Y3Mg4Rh4 (space group Immm) | r2SCAN meta-GGA | per-atom electron population of the occupied Y(4d) states 2.1 | band center ε_4d − E_F of occupied Y states -2.27 eV | per-atom electron population of the occupied Rh(4d) states 8.8 | band center ε_4d − E_F of occupied Rh states -2.15 eV
SrMg5Ga2 (space group Immm) | r2SCAN meta-GGA | per-atom electron population of the occupied Ga(4s) states 1.7 | band center ε_4s − E_F of occupied Ga states -6.27 eV | per-atom electron population of the occupied Ga(4p) states 3.8 | band center ε_4p − E_F of occupied Ga states -1.96 eV
BaBePuN3 (space group P21/m) | r2SCAN meta-GGA | per-atom electron population of the occupied Ba(5p) states 5.9 | band center ε_5p − E_F of occupied Ba states -13.03 eV | per-atom electron population of the occupied Pu(6d) states 1.7 | band center ε_6d − E_F of occupied Pu states -3.40 eV | per-atom electron population of the occupied Pu(5f) states 4.9 | band center ε_5f − E_F of occupied Pu states -1.61 eV
YbNi2Zn3 (space group P6/mmm) | r2SCAN meta-GGA | per-atom electron population of the occupied Zn(3d) states 10 | band center ε_3d − E_F of occupied Zn states -7.54 eV
BaAuGe2 (space group Cmcm) | r2SCAN meta-GGA | per-atom electron population of the occupied Ge(4p) states 3.1 | band center ε_4p − E_F of occupied Ge states -2.73 eV
YPd2In2 (space group P4/nmm) | r2SCAN meta-GGA | per-atom electron population of the occupied In(5p) states 2.2 | band center ε_5p − E_F of occupied In states -2.86 eV
ZnIn4 (space group I4/m) | r2SCAN meta-GGA | per-atom electron population of the occupied Zn(3d) states 10 | band center ε_3d − E_F of occupied Zn states -7.45 eV | per-atom electron population of the occupied In(5s) states 1.3 | band center ε_5s − E_F of occupied In states -4.69 eV | per-atom electron population of the occupied In(5p) states 1.9 | band center ε_5p − E_F of occupied In states -3.72 eV
Zr2NbGa2 (space group P4/mbm) | r2SCAN meta-GGA | per-atom electron population of the occupied Zr(4d) states 3.0 | band center ε_4d − E_F of occupied Zr states -1.53 eV | per-atom electron population of the occupied Nb(4d) states 4.1 | band center ε_4d − E_F of occupied Nb states -1.31 eV | per-atom electron population of the occupied Ga(4s) states 1.1 | band center ε_4s − E_F of occupied Ga states -6.54 eV